Computed values

Compound	Space group	Method	Result
EuScGe2O7	C2	r2SCAN meta-GGA	calculated least direct gap 0.65 eV
CaMoF5	P21/c	HSE06 hybrid DFT	calculated least direct gap 4.04 eV
LiCe2CuO2Se2	P-4m2	HSE06 hybrid DFT	calculated least direct gap 2.99 eV
LaIn2GaBr6	R3	HSE06 hybrid DFT	calculated least direct gap 3.61 eV; calculated band gap with spin-orbit coupling 3.53 eV
Li3LuSb2	P-3m1	r2SCAN meta-GGA	calculated least direct gap 1.19 eV; calculated band gap with spin-orbit coupling 0.00 eV
LiBaScCl6	P-31c	HSE06 hybrid DFT	calculated least direct gap 5.76 eV; calculated band gap with spin-orbit coupling 5.71 eV
RbGaSn2F8	P-1	HSE06 hybrid DFT	calculated least direct gap 4.45 eV; calculated band gap with spin-orbit coupling 4.38 eV; calculated least direct gap with spin-orbit coupling 4.44 eV
FeC6N6H4	P21/c	HSE06 hybrid DFT	calculated least direct gap 6.17 eV; calculated band gap with spin-orbit coupling 6.14 eV
CaYbGe2N4	I-4	HSE06 hybrid DFT	calculated least direct gap 2.07 eV; calculated band gap with spin-orbit coupling 1.46 eV; calculated least direct gap with spin-orbit coupling 1.46 eV
CoClF2	P-1	r²SCAN+U+rVV10	calculated least direct gap 2.04 eV
Ag2ScAsSe4	Imma	HSE06 hybrid DFT	calculated least direct gap 1.18 eV; calculated band gap with spin-orbit coupling 0.34 eV
Sr2LuRuO6 double perovskite	-	HSE06 hybrid DFT	calculated least direct gap 2.47 eV
PuP5	P21/m	r2SCAN meta-GGA	calculated least direct gap 0.50 eV; calculated band gap with spin-orbit coupling 0.07 eV
La5AuSe8	I-4	HSE06 hybrid DFT	calculated least direct gap 2.11 eV; calculated band gap with spin-orbit coupling 1.47 eV; calculated least direct gap with spin-orbit coupling 2.05 eV
Sr3GaRhO6	R-3c	GW (G0W0@r²SCAN)	calculated least direct gap 3.93 eV; quasiparticle weight at valence top 0.76; quasiparticle weight at conduction bottom 0.83; calculated band gap with spin-orbit coupling 3.86 eV; calculated least direct gap with spin-orbit coupling 3.90 eV
C13H11ClN2O2	P-1	r²SCAN+rVV10	calculated least direct gap 3.42 eV
C20H16F8I4O4	P-1	HSE06 hybrid DFT	calculated least direct gap 4.72 eV; calculated band gap with spin-orbit coupling 4.66 eV; calculated least direct gap with spin-orbit coupling 4.68 eV
CsLiBaF4	Cmcm	HSE06 hybrid DFT	calculated least direct gap 8.23 eV; calculated band gap with spin-orbit coupling 8.13 eV
K2BiPuSe4	P2/m	HSE06 hybrid DFT	calculated least direct gap 2.01 eV
CdTeO4	P2/c	HSE06 hybrid DFT	calculated least direct gap 2.72 eV; calculated band gap with spin-orbit coupling 2.32 eV; calculated least direct gap with spin-orbit coupling 2.72 eV
K3Tl3SrI8	R-3m	r²SCAN+rVV10	calculated least direct gap 3.74 eV; calculated band gap with spin-orbit coupling 3.28 eV
C19H16N4O	Cc	r²SCAN+rVV10	calculated least direct gap 2.93 eV
SnSO4	P-1	HSE06 hybrid DFT	calculated least direct gap 4.51 eV; calculated band gap with spin-orbit coupling 4.44 eV; calculated least direct gap with spin-orbit coupling 4.48 eV
Na2NiVS4	P-1	r2SCAN meta-GGA	calculated least direct gap 0.47 eV